Computed values

Calculations on a parallel bilayer of InSe midway between AbbA BccB and AbbA CaaC stacking (under a vertical pressure of 0.5 GPa, sites lettered from the bottom, anions in capitals) with r2SCAN+rVV10 (remark: not checked against measurements) yield an energy (enthalpy) relative to AbbA BccB stacking of 24.67 meV per unit cell and a vdW gap d_vdW (atomic plane to atomic plane) of 3.157 Å.